Formula & Symmetry & System & Theory & Remark & Substitution energy [eV] \\
\hline
Sn₂Si₃C₂Ge₃ & C2 & antimony at the tin position (SbSn), substituted fraction x = 1/6 & MACE-MPA-0 (machine-learned potential) & - & 0.02 \\
L12 Pt₃Sn & Pm-3m & scandium at the tin position (ScSn), substituted fraction x = 1/8 & OFR2 & doubtful: it includes the strain energy of another functional's geometry & -2.85 \\
Ag₂HgGeSe₃Te & Cm & cadmium at the silver position (CdAg), substituted fraction x = 1/8 & r2SCAN meta-GGA & doubtful & -0.62 \\
ZnMn₂Te₄ & I4₁/amd & gallium at the zinc position (GaZn), substituted fraction x = 1/4 & GGA-PBEsol & - & 0.21 \\
CaNb₆Sn₆ & P6/mmm & aluminum at the tin position (AlSn) (site 2 of 3), substituted fraction x = 1/18 & r2SCAN meta-GGA & - & 0.47 \\
MoSi2-type Au2Al & I4/mmm & Co substituting for Al, 1 in 9 & SevenNet-0 (machine-learned potential) & - & 1.28 \\
Cu2CdSiS4 & Pmn21 & Ga substituting for Si, 1 in 4 & HSE06 hybrid DFT & - & 0.98 \\
Sn₂GeS₂Se₄ & C2/m & bismuth at the tin position (BiSn), substituted fraction x = 1/6 & rVV10 & - & 0.89 \\
Y₃Cu₂Ga₇ & C2/m & zinc at the gallium position (ZnGa) (7-fold site), substituted fraction x = 1/21 & MACE-MPA-0 (machine-learned potential) & - & 0.14 \\
Pd₅Cu₂Sb & Fmmm & zinc at the copper position (ZnCu), substituted fraction x = 1/8 & PET-OMat-S (machine-learned potential) & - & -1.03 \\
MoB & C2/c & ruthenium at the molybdenum position (RuMo), substituted fraction x = 1/14 & optB86b-vdW & doubtful: it includes the strain energy of another functional's geometry & 0.92 \\
GeS₂ & Fdd2 & carbon at the germanium position (CGe) (site 2 of 2), substituted fraction x = 1/12 & r2SCAN meta-GGA & - & 3.08 \\
InCuHfSe₃ & Cmcm & zinc at the indium position (ZnIn), substituted fraction x = 1/6 & SevenNet-l3i5 (machine-learned potential) & - & 0.95 \\
Ta3B4 & Immm & Ru substituting for Ta (7-fold site), 1 in 15 & vdW-DF-cx & doubtful: it includes the strain energy of another functional's geometry & 1.69 \\
Cu4InSb & F-43m & Ge substituting for Sb, 1 in 4 & r2SCAN+SOC & doubtful & -0.03 \\
fluorite-type PtAl2 & Fm-3m & Bi substituting for Al, 1 in 16 & HSE06 hybrid DFT & doubtful: it includes the strain energy of another functional's geometry & 1.77 \\
La₂Pt₄AlSi₃ & C222 & indium at the silicon position (InSi) (4-fold site), substituted fraction x = 1/9 & MACE-MPA-0 (machine-learned potential) & - & 0.77 \\
LaPd₂Ga & R-3m & zinc at the gallium position (ZnGa), substituted fraction x = 1/8 & r2SCAN+SOC & doubtful: it includes the strain energy of another functional's geometry & 0.36 \\
Pt2PdZn4 & I4/mmm & Cd substituting for Zn, 1 in 16 & GGA-PBEsol & - & 0.48 \\
Heusler FeCo₂Ge & - & tin at the cobalt position (SnCo), substituted fraction x = 1/16 & GGA-PBEsol & - & 3.44 \\
LuTaO4 & P2/c & Rh substituting for Lu, 1 in 4 & MACE-MPA-0 (machine-learned potential) & - & 8.61 \\
GeSi₇ & P-4m2 & antimony at the germanium position (SbGe), substituted fraction x = 1/4 & PET-MAD-S 1.6 (machine-learned potential) & - & 0.72 \\
Nb2MoCN2 & P3m1 & Pb substituting for Nb (next to 3 C and 3 N), 1 in 8 & r2SCAN meta-GGA & - & 6.67 \\
HfNb2Se6 & - & Sb substituting for Nb in a sheet, 1 in 6 & optB88-vdW & doubtful: it includes the strain energy of another functional's geometry & 2.21 \\